Measurements on ZnGeP2 (I-42d) find a hole mass of 0.5 m_e (chalcopyrite). mBJ gives chalcopyrite ZnGeP2 [I-42d] a directionally averaged hole effective mass (harmonic mean) of 0.283 m_0.
LDA predicts that ordered SnS0.5Se1.5 [P3m1, trigonal] has a directionally averaged hole effective mass (harmonic mean) of 0.533 m_0.